{"formula": "rutile GeO2", "sg": "P42/mnm", "case": "Pd migration by the interstitial mechanism, path: the lowest for long-range travel along one line, charge +2", "xc": "r²SCAN", "remark": "not checked against measurements", "lowest principal value of the saddle's elastic dipole less the ground state's orientation average (positive if it expands the crystal) [eV]": -3.0, "middle principal value of the saddle's elastic dipole less the ground state's orientation average (positive if it expands the crystal) [eV]": 1.1, "highest principal value of the saddle's elastic dipole less the ground state's orientation average (positive if it expands the crystal) [eV]": 1.1}
{"formula": "bixbyite Y2O3", "case": "interstitial Si diffusion, path: the lowest for long-range travel, charge 0", "xc": "HSE", "remark": "a rival form or path lies close; not checked against measurements", "lowest principal value of the saddle's elastic dipole less the ground state's orientation average (positive if it expands the crystal) [eV]": -4.5, "middle principal value of the saddle's elastic dipole less the ground state's orientation average (positive if it expands the crystal) [eV]": 2.4, "highest principal value of the saddle's elastic dipole less the ground state's orientation average (positive if it expands the crystal) [eV]": 5.9}